First-principles data

CaBiCr₂O₈ (F222) | r2SCAN+U | elastic tensor component C11: 232 GPa | elastic tensor component C12: 70.3 GPa | elastic tensor component C13: 71.5 GPa | elastic tensor component C22: 107 GPa | elastic tensor component C23: 93.7 GPa | elastic tensor component C33: 112 GPa
C₁₅H₈F₃NO₂ (Cc) | r2SCAN+rVV10 | splitting of the top two valence bands: 0.04 eV
La₆GaSn₂ (P-62m) | DFT-r2SCAN | bulk resistivity times mean free path along the axis where the product is largest: 66.5 ×10⁻¹⁶ Ω m² | spin polarisation of the current: 95 %
ZrTa₂Nb (P4/mmm) | DFT-r2SCAN | formation energy: 0.09 eV/atom